Simulation summary

[r2SCAN] wurtzite BeO (space group P63mc), vacancy of Be next to a vacancy of O, charge 0: O Bader charge (mean of 3 atoms, 2.2 Å from defect centre) = -1.69 e, Be Bader charge (mean of 2 atoms, 2.4 Å from defect centre) = 1.71 e, Bader charge on a single Be atom at 2.5 Å from the defect centre = 1.71 e, Bader charge on a single Be atom at 2.6 Å from the defect centre = 1.72 e, Be Bader charge (mean of 4 atoms, 2.8 Å from defect centre) = 1.72 e, Be Bader charge (mean of 2 atoms, 3.1 Å from defect centre) = 1.72 e
[r2SCAN] zincite (zinc monoxide), vacancy–vacancy complex (V_Zn–V_O), charge 0, atom: O with 3 Zn at 1.88 to 1.89 Å, 2.1 Å from the defect: ground-state q_Bader(O) = -1.24 e, defect-induced change in the Bader charge on oxygen = 0.03 e
[r2SCAN] monoclinic zirconium(IV) oxide (space group No. 14), vacancy–vacancy complex (V_Zr–V_O), O site (3 × Zr, 2.05–2.16 Å), q = -2: Bader charge on a single O atom at 3.4 Å from the defect centre = -1.30 e, Zr Bader charge (mean of 2 atoms, 3.8 Å from defect centre) = 2.62 e, Bader charge on a single O atom at 4.1 Å from the defect centre = -1.37 e, Bader charge on a single Zr atom at 4.3 Å from the defect centre = 2.66 e
[r2SCAN on r2SCAN+rVV10 geometries] hydroxylated α-cristobalite SiO2(101) (single silanols, 4.9 OH/nm²), surface O atom (bonded to H and Si, and to Hf of the adsorbate; level with the adsorbate-free surface's top heavy atom) beside the adsorbed product of the step O-HfCl3* + N2H4 → O-HfCl2(NHNH2)* + HCl (earlier: HfCl4 binds at O-H and loses Cl as HCl), areal coverage of 0.61 per square nanometer (remark: the product may have lower forms): ground-state partial charge on O from Bader analysis = -1.47 e, net Bader charge of the core-ionized oxygen atom, core-hole charge included = -0.90 e
[r2SCAN] InGaZnO4 (space group P2/m), Li on Zn's site next to a vacancy of O, Ga and Zn ordered in rows, charge +1, on the O site with 1 Zn at 1.98 Å and 3 In at 2.15 to 2.17 Å: Bader charge on a single O atom at 1.9 Å from the defect centre = -1.32 e, Bader charge on a single O atom at 2.2 Å from the defect centre = -1.33 e, Bader charge on a single O atom at 2.3 Å from the defect centre = -1.33 e, Bader charge on a single In atom at 2.8 Å from the defect centre = 1.89 e, In Bader charge (mean of 2 atoms, 3.1 Å from defect centre) = 1.87 e, Bader charge on a single O atom at 3.1 Å from the defect centre = -1.32 e
[r2SCAN on r2SCAN+rVV10 geometries] Mo(110) (clean surface), O atom (bonded to C, and to 2 Mo of the surface) of intact adsorbed butanal, areal coverage of 0.89 per square nanometer: ground-state partial charge on O from Bader analysis = -1.13 e, net Bader charge of the core-ionized oxygen atom, core-hole charge included = -0.74 e, change in adsorbate Bader electron population from the ground state to the core-hole state (overestimates electron transfer) = 0.65
[r2SCAN on r2SCAN+rVV10 geometries] (0001)-oriented α-Al2O3 with its surface hydroxylated to 15.3 bridging OH per nm², surface O atom (bonded to H and 2 Al, and to Zn of the adsorbate; donating 2 H bonds to O; level with the adsorbate-free surface's top heavy atom) beside intact adsorbed ZnMe2, areal coverage of 0.73 per square nanometer: ground-state partial charge on O from Bader analysis = -1.50 e, net Bader charge of the core-ionized oxygen atom, core-hole charge included = -0.93 e
[r2SCAN on r2SCAN+rVV10 geometries] hydroxylated MgO(111) surface with 13.1 bridging OH groups per nm², O atom (in C2F3O2; bonded to C, and to 3 Mg of the surface) of the adsorbed product of the step OH* + CF3COOH → O2CCF3* + H2O, areal coverage of 1.09 per square nanometer (remark: the product may have lower forms): ground-state partial charge on O from Bader analysis = -1.34 e, net Bader charge of the core-ionized oxygen atom, core-hole charge included = -0.77 e, change in adsorbate Bader electron population from the ground state to the core-hole state (overestimates electron transfer) = 0.12
[r2SCAN on r2SCAN+rVV10 geometries] hydroxylated m-HfO2(-111) with terminal and bridging OH coverages of 2.3 and 2.3 nm⁻², surface O atom (bonded to Hf, and to Hf of the adsorbate; accepting an H bond from O; level with the adsorbate-free surface's top heavy atom) beside the adsorbed product of the step O-Hf(C5H5)(NMe2)2* + H2O → O-Hf(C5H5)(NMe2)(OH)* + HNMe2 (earlier: HfCp(NMe2)3 binds at O-H and loses NMe2 as HNMe2), areal coverage of 0.76 per square nanometer (remark: the product may have lower forms): ground-state partial charge on O from Bader analysis = -1.24 e, net Bader charge of the core-ionized oxygen atom, core-hole charge included = -0.76 e
[r2SCAN] 4H-carborundum, oxygen interstitial (O_i), 4H polytype, charge -2, atom: O with 4 Si at 1.77 to 1.79 Å and 2 C at 2.31 Å, part of the defect: ground-state q_Bader(O) = -1.74 e
[r2SCAN on r2SCAN+rVV10 geometries] pristine RuAl(110), O atom (bonded to N, and to Ru of the surface) of intact adsorbed Co(CO)3(NO), areal coverage of 1.00 per square nanometer (remark: at best metastable, as a reacted form is lower): ground-state partial charge on O from Bader analysis = -0.51 e, net Bader charge of the core-ionized oxygen atom, core-hole charge included = -0.43 e, change in adsorbate Bader electron population from the ground state to the core-hole state (overestimates electron transfer) = 0.89
[r2SCAN on r2SCAN+rVV10 geometries] gaseous tris(acetylacetonato)indium (In(acac)3), O atom (bonded to C and In; one of 6 alike), isolated molecule: ground-state partial charge on O from Bader analysis = -1.22 e, net Bader charge of the core-ionized oxygen atom, core-hole charge included = -0.72 e